DFT results

[r2SCAN+U] Cl6PbTlU (space group P-31c): shortest U–Cl bond length = 2.78 Å, shortest Pb–Cl bond length = 2.90 Å, shortest Tl–Cl bond length = 3.23 Å
[DFT (r2SCAN)] Mg5Pd3Zn (space group P63/mcm): CIELAB lightness L* = 89, a* value = 1, color parameter b* = 6, CIE 1976 a,b chroma = 6
[hybrid DFT (HSE06)] AgCrO3F (space group C2/m): theoretical smallest direct gap = 2.85 eV, theoretical Eg^SOC = 2.75 eV
[DFT (r2SCAN)] Ga2MgPd2 (space group P4/mbm): Mg-site Vzz = 2.68 ×10²¹ V/m², Mg quadrupolar asymmetry parameter ηQ = 0.00, size of the Mg NMR quadrupolar coupling CQ = 12.9 MHz, highest-frequency Mg NQR line = 3.87 MHz, Pd-site Vzz = 4.07 ×10²¹ V/m², Pd quadrupolar asymmetry parameter ηQ = 0.17
[DFT (r2SCAN)] Pt (space group R-3m): enthalpy of formation = 0.0 eV/atom
[DFT (r2SCAN)] O6Rb2Sr2U (space group C2/m): convex hull distance ΔE_hull = 13 meV/atom, cohesive energy (E_coh) = 5.39 eV/atom, calculated density = 5.08 g/cc, heat of formation with spin-orbit effects included = -2.901 eV/atom
[DFT (r2SCAN)] Ga2Mg (space group Pbam): 11 component of the elastic stiffness tensor in Voigt notation = 92.7 GPa, 12 component of the elastic stiffness tensor in Voigt notation = 39.2 GPa, 13 component of the elastic stiffness tensor in Voigt notation = 46.6 GPa, 22 component of the elastic stiffness tensor in Voigt notation = 116 GPa, 23 component of the elastic stiffness tensor in Voigt notation = 31.0 GPa, 33 component of the elastic stiffness tensor in Voigt notation = 108 GPa
[r2SCAN+U] BiCoLi4O6 (space group C2): theoretical smallest direct gap = 2.74 eV, theoretical Eg^SOC = 2.51 eV, theoretical minimum direct band gap with spin-orbit coupling = 2.76 eV